DFT results

harmonic transition-state theory on r²SCAN+rVV10//rev-vdW-DF2 predicts that the reaction Hf(N(CH3)2)(NH2)(Cp)* + H* → Hf(NH2)(Cp)* + HN(CH3)2* on Hf/N-terminated HfN(100) (remark: the same calculation in rev-vdW-DF2 missed its lab check on barriers; the saddle is only one stage's, and another may be higher; DFT didn't follow the whole path) has a base-10 logarithm of the per-site forward rate constant in s⁻¹ at 200 °C and unit coverages of -10.1, a base-10 logarithm of the per-site forward rate constant in s⁻¹ at 300 °C and unit coverages of -6.0, a base-10 logarithm of the per-site forward rate constant in s⁻¹ at 400 °C and unit coverages of -3.1 and a common logarithm of the rate constant of the back reaction in s⁻¹ per site, at 300 °C and unit coverages of 4.4.

LAK on r²SCAN geometries predicts that an In atom (neighbours O at 2.12, 2.18, 2.21 and 2.31 Å; H at 1.74 Å; nearest metal Ga at 3.02 Å; 1.74 Å from the defect) at an O vacancy with one H 2.1 Å away (charge -1; as H on metal; the missing O was bonded to 2 In and 1 Ga; the metals nearest to the vacant site are Ga at 1.5 Å, In at 1.7 Å, In at 2.3 Å, Ga at 3.8 Å and In at 3.9 Å) in amorphous phase of In-Ga-Zn-O with 2:1:1 cation stoichiometry (remark: such values missed their lab check, which had only other elements; a learned potential made the glass; metals trap two of the electrons, and in HSE06 such forms are almost never as stable as charge +1) has an indium-115 quadrupolar coupling C_Q of -393 MHz and a η$_{Q}$ of 0.32.

rev-vdW-DF2 gives the Rh adatom on P-precovered Rh(111) (6.0 P/nm²) (periodic surface cell of 1.01 square nanometres) (remark: the surface itself rearranges) a net adsorbate charge (Bader partitioning of the electron density) of -0.01 e, a change in work function due to adsorption of -0.12 eV and a wavenumber of the stiffest harmonic adsorbate mode of 163 cm^-1.

RPBE//rev-vdW-DF2 predicts that the NiSi(010) surface step SiCl$_{3}$CH$_{3}$(ad) → SiCl$_{2}$CH$_{3}$(ad) + Cl(ad) (Ni/Si-terminated, cell edges b < a < c) has a saddle-point energy with respect to the gaseous reactant of 1.51 eV.

RPBE on rescaled r²SCAN geometries gives an isolated [100] nanowire with a diameter of 1.7 nm, made of tantalum phosphide (space group I4$_{1}$md) (48-atom Ta$_{24}$P$_{24}$ repeat unit) a N(E$_{F}$) of 0.486 states/(eV atom).

r²SCAN+rVV10//rev-vdW-DF2 predicts that the reaction SiHI2* → SiI2* + H* on Si/Ti-terminated Ti5Si3(0001) (remark: the same calculation in rev-vdW-DF2 missed its lab check; run without spin, with rev-vdW-DF2's change with spin added; the program warned about an electronic state) has an activation energy (E$_{a}$) relative to the adsorbed reactant state of 0.49 eV.

PBEsol on HSE06 geometries gives an O vacancy with 2 N in place of 2 O beside it (charge +2; 1.1 Å into the amorphous InGaZnO4 from the interface; nearest its centre are In at 1.8 Å, N at 2.4 Å and N at 2.4 Å) in a stack of non-crystalline SiO$_{2}$ layer over a non-crystalline InGaZnO$_{4}$ underlayer (remark: atoms' shifts narrowly missed their lab check; one small model of the interface; includes a wider rearrangement of the stack; an unsure alignment) an initial-state Ga 2p BE with the defect minus that without it, for one atom 3.2 Å from the defect center of 0.79 eV, an initial-state Zn 2p BE with the defect minus that without it, for one atom 3.3 Å from the defect center of 0.22 eV, an initial-state Si 2p BE with the defect minus that without it, for one atom 3.4 Å from the defect center of -0.38 eV, an initial-state O 1s BE with the defect minus that without it, for one atom 3.5 Å from the defect center of -0.11 eV, an initial-state O 1s BE with the defect minus that without it, for one atom 3.6 Å from the defect center of 0.13 eV and an initial-state O 1s BE with the defect minus that without it, for one atom 3.8 Å from the defect center of -0.23 eV.

HSE gives an N vacancy near the interface of SiO$_{2}$ on the polar faces of Al$_{0.25}$Ga$_{0.75}$N (3.2 Å into the Al$_{0.25}$Ga$_{0.75}$N from interface 2 (N-face (000-1) Al$_{0.25}$Ga$_{0.75}$N against SiO$_{2}$), site bonded to 2 Al + 2 Ga) (remark: one site in one model; includes a wider rearrangement of the stack; not converged with the cell's size; this method missed its lab check) a defect level above the Al$_{0.25}$Ga$_{0.75}$N VBM for a change of charge from 0 to +1 with atoms frozen in the initial-state geometry of 2.63 eV, an E$_{rel}$ (q: 0 → +1, after the vertical transition) of 0.99 eV and a mass-weighted structural difference between the equilibrium geometries in charge states +1 and 0 of 5.3 amu^½ Å.

GGA-PBEsol predicts that the band of the umbrella of CH3 bonded to N (mixed with the antisymmetric deformation of CH3 bonded to N; one mode per cell) at the reacting site after the step SiMe3(NMe2) → SiMe3* + NMe2* on Ru(0001), with a quarter layer of O in hcp hollows (2×2) (1.0 nm² cell) (remark: such values missed their lab check in r2SCAN+rVV10; the product may have lower forms) has a harmonic frequency of 1354 cm^-1.

optB86b-vdW predicts that a SnSSe (Se-Sn-S from the bottom) on GaSe bilayer in AbbA CaB stacking (stacking listed bottom to top, anions in uppercase, layers strained to a common in-plane lattice constant) (remark: not checked against measurements; sensitive to the choice of valence shells) has an E$_{rel}$ vs. AbbA BcA stacking of 3.45 meV per unit cell and a distance from the top atomic plane of the lower layer to the bottom atomic plane of the upper layer of 3.151 angstrom.

PBEsol on HSE06 geometries gives a tungsten dopant on a gallium site in IGZO (space group P2/m) (Ga and Zn ordered in rows, charge +1, spin 1, about Cs symmetry, nucleus: Ga with 5 O at 1.86 to 2.17 Å, 3.36 Å from the atom with the most spin, mean of 2 alike) an integrated spin magnetization in the atom's Voronoi volume of 0.007 electrons.

r²SCAN gives diffusion of the interstitial O along the Σ5 (210)[001] symmetric tilt grain boundary in CsCl-type RuAl (remark: not checked against measurements) a point-defect segregation energy from bulk RuAl (negative if exothermic) of -0.73 eV.

r²SCAN predicts that an O atom (bonded to 1 In, 1 Ga and 1 Zn; to 1 In, 1 Ga and 2 Zn without the defect; 3.27 Å from the defect) at an O vacancy holding one H (charge +1; as H on metal; the missing O was bonded to 1 In, 1 Ga and 2 Zn; nearest metals Ga at 1.8 Å, Zn at 2.2 Å, In at 2.5 Å, Zn at 2.9 Å and Ga at 3.2 Å) in amorphous phase of In-Ga-Zn-O with 1:1:2 cation stoichiometry (remark: such values missed their lab check; a learned potential made the glass) has a C_Q (e²qQ/h) of ¹⁷O of 5.40 MHz and a η$_{Q}$ of 0.21.

DD-PBE0 on HSE06 geometries gives a palladium dopant on a zinc site in zinc oxide (charge +2, spin 1, about C3v symmetry, nucleus: Zn with 4 O at 1.94 to 2.01 Å, 3.37 Å from the atom with the most spin, mean of 6 alike) a ⁶⁷Zn electric quadrupole coupling e²qQ/h of 16.9 MHz and an integrated spin magnetization in the atom's Voronoi volume of 0.009 electrons.

r²SCAN ΔSCF on r²SCAN+rVV10 geometries gives an O atom (in CH3O; bonded to C, and to C of the surface) of reacted MeOH (split into CH3O (on C) and H (on C)) on clean diamond C(100)(2×1), symmetric-dimer reconstruction (surface coverage 0.99 nm⁻²) (remark: other products may be lower) an O 1s core ionization energy (relative to the vacuum level of the surface with no adsorbate, calibrated using one experimental peak) of 538.11 eV.

GGA-PBEsol predicts that rutile TiO2 with 1 Zn for Ti and 2 Ta for Ti in 16 formula units (lowest arrangement found, stress-free, space group Cm, the ideal rutile cell's axes a ≤ b, single domain at 0 K and fixed strain) (remark: the same calculation in r2SCAN+rVV10 missed its lab check; the rutile cell can't hold a distortion that may lower it; functionals disagree on how polar it is; the cell is polar, so this may be a frozen ferroelectric's response; undoped rutile TiO2 comes out much too soft) has a mean zero-frequency dielectric permittivity ε(0) of 215, a static κ along the a axis of 206, a static ε$_{r}$ along b of 206 and a c-axis static dielectric constant of 231.